formula & case & method & remark & classical barrier to hole trapping by the defect in charge state 0, from configuration-coordinate curves [eV] & Marcus hole-capture barrier, q = 0 [eV] \\
\hline
monoclinic HfO$_2$ & N$_{O}$-H$_{i}$, O site with 3 Hf ligands, mean bond length 2.08 Å, net spin moment 1 μB when the charge is +1 and 0 μB when it is 0 & r2SCAN & one charge is never the lowest (negative U); the host also self-traps holes; from an extrapolated curve; such barriers missed their lab check, and real ones can be far lower & 0.05 & 0.07 \\